First-principles data

1. amorphous In-Ga-Zn oxide (In:Ga:Zn = 3:2:1), O atom (bonded to 3 In and 1 Ga; 2.82 Å from the defect) at interstitial H (charge -1; as H on metal; nearest metals Ga at 1.7 Å, Ga at 1.9 Å, Ga at 2.8 Å, Ga at 2.9 Å and In at 3.3 Å): HSE06 on r²SCAN geometries (remark: such values missed their lab check; a learned potential made the glass; usually not the lowest form at this charge) oxygen-17 quadrupolar coupling C_Q 3.18 MHz
2. interstitial H near the interfaces of the HfO2/SiO2 stack on Si(001), a-HfO2, 1.3 Å from interface 3 = 2nd SiO2/HfO2 interface, bonds to 1 O (charge +1) or 2 Hf (charge -1): HSE06 (remark: one site in one model; includes a wider rearrangement of the stack; not converged with the cell's size; this method missed its lab check) E(+1/-1) − E_V, with E_V of Si 0.40 eV, trap level depth E_c − E_t for the +1/-1 transition, relative to E_c of silicon 0.73 eV, (+1/-1) charge transition level above the a-HfO2 VBM 3.62 eV, trap depth below the conduction band of amorphous HfO2, +1/-1 transition 1.94 eV, (+1/-1) charge transition level above the a-SiO2 VBM 4.26 eV, trap depth below the conduction band of amorphous SiO2, +1/-1 transition 3.22 eV
3. clean Pt(111), surface Pt atom (bonded to 9 Pt, and to Mo of the adsorbate; 0.1 Å above the adsorbate-free surface's top heavy atom) beside the adsorbed product of the step MoOCl4 → MoOCl3* + Cl*, adsorption density 0.94 nm⁻²: r²SCAN ΔSCF on r²SCAN+rVV10 geometries (remark: its lab check passed, but had no case like this; the program warned about the relaxation's electronic state; the product may have lower forms) Pt 4f7/2 binding energy (referenced to the Fermi level, calibrated to one measured line) 71.46 eV, Pt 4f7/2 binding energy shift relative to the substrate peak 0.40 eV, initial-state term of ΔE_B(Pt 4f7/2) relative to the substrate line 0.01 eV, final-state (screening) contribution to the Pt 4f7/2 binding energy shift from the substrate line 0.39 eV
4. Si(100)-(2×1), with one F on each dimer atom, recoil ejection of SiF from the surface, kick 50° from the outward normal at a random open azimuth to the group SiF as a whole, which has 3 Si-Si bonds to the surface and whose Si lies 1.51 Å below the highest atom, 1.18 nm² cell at 0 K, one trajectory after a recoil of 7.925 eV: r²SCAN molecular dynamics (remark: may be off, as the trajectory didn't conserve energy well) increase in potential energy at t = 15.67 fs 1.80 eV, increase in potential energy at t = 31.3 fs 3.60 eV, increase in potential energy at t = 60.36 fs 5.41 eV, increase in potential energy at t = 96.18 fs 6.29 eV, increase in potential energy at t = 148.48 fs 6.12 eV, increase in potential energy at t = 194.25 fs 5.76 eV
5. quartz-type GeO2, Mg substitutional on Ge (Mg_Ge), total magnetic moment 0 μB for q = 0 and 1 μB for q = -1, metastable configuration at q = -1: DD-r²SCAN (remark: it has rearranged away from the named sites; from an extrapolated curve; such values missed their lab check) lattice relaxation energy in charge state -1, starting from the relaxed structure of charge state 0 2.52 eV
6. aqueous cleavage of the Si-O bond of SiF-O at a corner of the prism Si6O9, on the edge between its two triangles, whose other corners bear H (a cluster model of SiO2) by OH⁻, 1 M etchant, 3 more waters treated explicitly, associative channel: LC-ωPBE-D3(BJ)/SMD//B3LYP-D4 (remark: this method missed its lab check; the change with temperature is unreliable) log10 of the pseudo-first-order Eyring rate constant per bond in s⁻¹ at 80 °C and 1 mol/L etchant 3.5
7. Ca,Ta:HfO2, orthorhombic Pbcn, 3.12% Ca + 6.25% Ta on cation sites, zero stress, one Hf29Ta2CaO64 special quasirandom structure (SQS): r²SCAN+rVV10 (remark: not checked against measurements) energy difference from the polar Pca2_1 phase, E − E(Pca2_1) 61.9 meV per formula unit
8. β-Si3N4 [P63/m], Tc substitutional on Si (Tc_Si), total magnetic moment 2 μB for q = -3 and 3 μB for q = -4, metastable configuration at q = -3: HISS (remark: one charge is never the lowest (negative U); an unsure charge correction; one vibration describes it poorly; such barriers missed their lab check, and real ones can be far lower) height of the crossing point above the initial-state minimum in the configuration coordinate diagram, electron capture at q = -3 1.23 eV, Marcus barrier for electron capture in charge state -3 0.27 eV, Marcus barrier for valence-band hole capture by the -4 charge state 1.15 eV
9. non-crystalline Al3O3N, reaction Al-N + HCl → Al-Cl + H-N of one molecule with one Al-N bond, one representative site: d(Al–N) = 1.84 Å, attacked Al neighbors 1 O + 3 N, leaving N neighbors 4 Al, ∠Al–N–Al = 102°, 107°, 118° from this bond: rev-vdW-DF2 on r²SCAN+rVV10 geometries (remark: the same calculation in r2SCAN+rVV10 missed its lab check on reaction energies; a learned potential made the glass; other bonds change too; the search is unsure in glasses with a metal; the molecule falls apart with no barrier; the attacked bond doesn't fully break; includes a lasting rearrangement of the glass) overall reaction energy from the free gas molecule and guest-free glass to the product (negative if downhill) 2.74 eV
10. zinc-blende InP, Si substitutional on In next to a P vacancy (Si_In–V_P), charge state 0, Cs symmetry: PBEsol at r²SCAN's lattice Si–P separation averaged over 3 neighbours of the defect's silicon atom (64-site supercell, single-k-point sampling) 2.376 Å
11. Ni(CO)4* → Ni(CO)3* + CO* on CO-precovered (4.3 nm⁻²) Al/Ni-terminated NiAl(110), lateral cell area: 0.94 nm²: rev-vdW-DF2 magnitude of the imaginary frequency at the transition state in the rigid-slab approximation 17 cm^-1, q_Bader(ads) at the TS -0.83 e, ΔE_ZPE‡ for the forward reaction 0.00 eV
12. 4H-SiC [P63mc], Be on Si's site next to Sc on Si's site, in its lowest form at each charge: HSE06 (remark: its two charges lie on unlike sites or axes; it may have changed its form; not checked against measurements) ε(-1/-2) − E_VBM at +2% biaxial (001) strain 0.676 eV
13. baddeleyite (ZrO2), Hf substitutional on Zr next to a Nb substitutional on Zr (Hf_Zr–Nb_Zr), charge -1, spin 1, about C1 symmetry, nucleus: O with 3 Zr at 2.15 to 2.23 Å and 1 Nb at 2.28 Å, 2.28 Å from the atom with the most spin: r²SCAN on HSE06 geometries ¹⁷O quadrupole coupling constant 0.42 MHz, atomic spin population (Voronoi partitioning) 0.046 electrons
14. Ni2 Si1 [Pnma], In substitutional on Si (In_Si): RPBE on r²SCAN geometries (remark: not checked against measurements) dissolution energy of In with elemental bulk In and Si as reference states 1.84 eV
15. Ru1 Si1 [Pm-3m], vacancy-mediated Ti diffusion, occupying the Ru lattice site, associated with a missing Ru atom: optB86b-vdW on r²SCAN geometries (remark: the same calculation in r2SCAN missed its lab check; an upper bound; sensitive to the numerical settings) diffusion activation energy at constant vacancy concentration 3.31 eV
16. Si0.5Ge0.5(100)-(2×1):Cl with one Cl per dimer atom, surface Cl atom (bonded to Ga of the adsorbate; 0.6 Å below the adsorbate-free surface's top heavy atom) beside reacted GaEt3 (split into C4H10ClGa (with Cl from the slab, on Cl) and C2H5 (on Ge)), adsorption density 0.82 nm⁻²: r²SCAN ΔSCF on r²SCAN+rVV10 geometries (remark: its lab check passed, but had no case like this; one random arrangement of the alloy; other products may be lower) Cl 2p3/2 core-level binding energy (CLBE, from the surface's pre-adsorption vacuum level, aligned to one measured peak) 203.75 eV
17. Ba-doped polar orthorhombic Hf0.5Zr0.5O2 (Pca2₁) with Ba on 3.12% of cation sites and charge-compensating vacancies on 1.56% of O sites, on a (001) polar-phase template at -3% epitaxial strain, in its own energetically favored orientation, one Zr16Hf15BaO63 quasirandom configuration: r2SCAN (remark: not checked against measurements) energy above the polar Pca2_1 film -58.9 meV per formula unit
18. substitutional Nb at the Al site of the Σ5 (310)[001] symmetric tilt grain boundary in CsCl-type RhAl, solute coverage of one atom per 0.84 nm²: r2SCAN (remark: not checked against measurements) Rice-Wang change in cleavage work per impurity atom (negative when embrittling), impurity at its minimum-energy site on either cleaved surface 0.09 eV, ΔW_sep per unit area with the solute on its preferred fracture surface, at the most stable site 0.02 J/m^2, fracture-surface segregation energy, lowest over the sites of both surfaces, relative to substitutional solute in bulk RhAl (negative = attractive) -1.04 eV
19. a-GaZnO (Ga:Zn = 1:1), Zn atom (bonded to 4 O; 3.88 Å from the defect) at an O vacancy (charge +2; the missing O was bonded to 2 Ga and 1 Zn; nearest metals Ga at 2.0 Å, Ga at 2.4 Å, Zn at 2.7 Å, Ga at 3.5 Å and Ga at 3.7 Å): r2SCAN (remark: not checked against measurements; a learned potential made the glass; without the cell's charged background, about 0.2 eV higher per unit of positive charge; with the core hole its sign may differ) initial-state contribution to the Zn 1s binding energy shift from the average over Zn atoms in the defect-free film 0.39 eV, initial-state ΔBE(Zn 1s) vs. the same atom without the defect -0.10 eV
20. GaF3(01-12) at its fivefold site, reaction Ga(tfac)* + 2 F* → Ga vacancy + GaF2(tfac)(g) (tfac = trifluoroacetylacetonate) at a top Ga atom (originally bonded to 5 F), 2.01 nm² cell: ωB97M-V//r²SCAN+rVV10 (remark: not checked against measurements) E_des(etch product) 4.85 eV
21. N1 Ta1 [P-6m2], I_i migration, stable configuration: substitutional I plus the N it ejects, evaluated at the highest-energy saddle for three-dimensional diffusion, 2 N and 3 Ta around I, host N shifted out of lattice positions: r2SCAN Bader charge on I 0.35 e, QTAIM atomic basin volume of I 16.0 Å^3
22. yttrium- and vanadium-doped TiO2 anatase (1 Y and 1 V in place of titanium in 16 formula units), most stable arrangement identified, P1 cell fully relaxed at 0 GPa: r²SCAN+rVV10 (remark: not checked against measurements) max. O displacement from ideal site 0.63 Å
23. NH-terminated TiN(111) (1 ML of NH on the sites of the next N layer), N atom (bonded to 2 H, and to Ti of the surface) of intact adsorbed NH2, adsorption density 1.08 nm⁻²: r²SCAN ΔSCF on r²SCAN+rVV10 geometries (remark: its lab check passed, but had no case like this; an idealized termination; at best metastable, as a reacted form is lower; a bond of the surface opens; the hole is probably overscreened in this small cell) N 1s binding energy (referenced to the Fermi level, calibrated to one measured line) 398.87 eV, N 1s binding energy shift relative to the substrate peak 1.65 eV, final-state (screening) contribution to the N 1s binding energy shift from the substrate line 1.79 eV
24. N1 Ti2 [P42/mnm], V_N–Cl complex, Cl coordinated by 6 Ti, vacancy formation energy included, Cl referenced to Cl2 gas and removed N to elemental N: RPBE on rescaled r²SCAN geometries (remark: not checked against measurements) solution energy without ZPE correction 4.00 eV, solution energy including r2SCAN zero-point energy 4.06 eV